Simulation summary

Compound & Space group & Functional & Remark & Mixing enthalpy with respect to R$\bar{3}$m K$_3$Au$_3$Sb$_2$ and R$\bar{3}$m Na$_3$Au$_3$Sb$_2$ [meV atom⁻¹] \\
\hline
K$_2$NaAu$_3$Sb$_2$ & R$\bar{3}$m, No. 166 & PET-MAD-S 1.6 (machine-learned potential) & doubtful: the cell and its end members may not have kept one structure & 49.37 \\